First-principles data

| compound | space group | theory | remark | result |
|---|---|---|---|---|
| Co₃Si₆H | P-3m1, no. 164 | DFT-r2SCAN | - | density 4.83 g/cc; energy above the convex hull of competing phases 75 meV/atom; cohesive energy (E_coh) 4.74 eV per atom; DOS(E_F) 0.26 per eV per atom |
| Al₂ZnNi | P4₂/mnm, no. 136 | DFT-PBEsol | - | E_f -0.35 eV per atom |
| P63/mmc Ti2GaN(0001) on Fm-3m CaS(100) | - | r2SCAN+rVV10 | this method failed a lab check: work of separation | ideal work of separation (W_sep) 1.36 J/m2 |
| body-centered tetragonal In(001)/orthorhombic KAs(001) stack | - | r2SCAN+rVV10 with HSE06 band edges | this method failed a lab check: a barrier's change between two metals on one substrate | electron injection barrier 0.996 eV; hole injection barrier 0.350 eV |
| hexagonal WN(0001) on an antifluorite Na₂Te(111) substrate | - | r2SCAN+rVV10 | - | minimum interfacial distance 2.76 Å; interface dipole barrier 3.31 eV |
| Pnma Ni2Ge(101) on P42/mnm SnO2(110) | - | r2SCAN+rVV10 | this method failed a lab check: work of separation | ideal work of separation (W_sep) 1.41 J/m2 |
| chalcopyrite CuAlTe₂(001) on a cubic CdS(100) substrate, coincidence cell 2 | - | r2SCAN+rVV10 | - | ideal work of separation (W_sep) 2.00 J/m2; minimum interfacial distance 2.28 Å; interface dipole barrier -0.318 eV |
| tetragonal InGaP₂(100) [zincblende (110)] on a tetragonal AlGaAs₂(100) [zincblende (110)] substrate | - | r2SCAN+rVV10 | - | ideal work of separation (W_sep) 2.00 J/m2; minimum interfacial distance 2.36 Å; interface dipole barrier 0.226 eV |